DFT results

CaPdF4 [I4/mcm], scandium replacing calcium, sublattice concentration 1/4 by vdW-DF-C09 (remark: doubtful: the moment doesn't fit the electron count, so bands are partly filled on this k-mesh) → total magnetization of the cell 0.879 Bohr magnetons, maximum local spin moment 0.209 Bohr magnetons
CaSnN2 [R-3m], neutral tin vacancy, simulation box of 28 atoms by r2SCAN+D3(BJ) → total magnetization of the cell 4 Bohr magnetons, maximum local spin moment 0.432 Bohr magnetons